{"compound": "YInS2", "space_group": "R-3m", "method": "DFT (PBEsol)", "bulk modulus K [GPa]": 48}
{"compound": "hexagonal Ba₂NiCuAs₂", "space_group": "P6̄m2", "method": "DFT (PBEsol)", "bulk modulus K [GPa]": 64}
{"compound": "hexagonal La₂Ni₂SiP", "space_group": "P6̄m2", "method": "DFT (PBEsol)", "bulk modulus K [GPa]": 109}
{"compound": "rhombohedral ZnAlAsS", "space_group": "R3m", "method": "DFT (PBEsol)", "bulk modulus K [GPa]": 73}
{"compound": "cubic Y₃LuNi₄Sb₄", "space_group": "P4̄3m", "method": "PET-OMat-S (machine-learned potential)", "bulk modulus K [GPa]": 93}
{"compound": "cubic ScIrRh₆", "space_group": "Fm3̄m", "method": "DFT (PBEsol)", "bulk modulus K [GPa]": 268}
{"compound": "hexagonal Zr₅CN₄", "space_group": "P6̄m2", "method": "DFT (PBEsol)", "bulk modulus K [GPa]": 230}
{"compound": "cubic YScPdCu", "space_group": "F4̄3m", "method": "HSE06 hybrid DFT", "bulk modulus K [GPa]": 90}
{"compound": "cubic VCr₇", "space_group": "Pm3̄", "method": "DFT (PBEsol)", "bulk modulus K [GPa]": 264}
{"compound": "hexagonal Ca₃Si₅", "space_group": "P6̄2m", "method": "PET-OMAD-S (machine-learned potential)", "bulk modulus K [GPa]": 51}
{"compound": "InGa3BSb5", "space_group": "R3m", "method": "PET-OMat-S (machine-learned potential)", "bulk modulus K [GPa]": 47}
{"compound": "tetragonal Nb₂FeNiSn₂", "space_group": "I4̄2d", "method": "DFT (PBEsol)", "bulk modulus K [GPa]": 167}
{"compound": "orthorhombic Ca₂Co₄Si₂GeSb", "space_group": "Amm2", "method": "SevenNet-l3i5 (machine-learned potential)", "bulk modulus K [GPa]": 92}
{"compound": "cubic CsRbKP", "space_group": "F4̄3m", "method": "DFT (PBEsol)", "bulk modulus K [GPa]": 16}
{"compound": "Pd3Hf", "space_group": "Pm-3m", "method": "DFT (PBEsol)", "bulk modulus K [GPa]": 207}
{"compound": "orthorhombic Zr₂PtRuSi₂", "space_group": "Pmn2₁", "method": "DFT (PBEsol)", "bulk modulus K [GPa]": 201}
{"compound": "InGa4P2Bi3", "space_group": "R3m", "method": "PET-MAD-S 1.6 (machine-learned potential)", "bulk modulus K [GPa]": 50}
{"compound": "orthorhombic Rb₂PdO₂", "space_group": "Cmc2₁", "method": "DFT (PBEsol)", "bulk modulus K [GPa]": 56}
{"compound": "AgPSnS4", "space_group": "Imma", "method": "PET-OMAD-S (machine-learned potential)", "bulk modulus K [GPa]": 69}
{"compound": "trigonal ScKTe₂", "space_group": "P3̄m1", "method": "vdW-DF2", "bulk modulus K [GPa]": 28}
{"compound": "orthorhombic ZrTa₂Ru₆In₃", "space_group": "Cmmm", "method": "MACE-MPA-0 (machine-learned potential)", "bulk modulus K [GPa]": 188}
{"compound": "rhombohedral Be₆ZnS₂Se₅", "space_group": "R3m", "method": "DFT (PBEsol)", "bulk modulus K [GPa]": 81}
{"compound": "La2H2ClI3", "space_group": "P3m1", "method": "rVV10", "bulk modulus K [GPa]": 27}
{"compound": "YGaF6", "space_group": "Fm-3m", "method": "PET-MAD-S 1.6+D3(BJ) (machine-learned potential)", "bulk modulus K [GPa]": 95}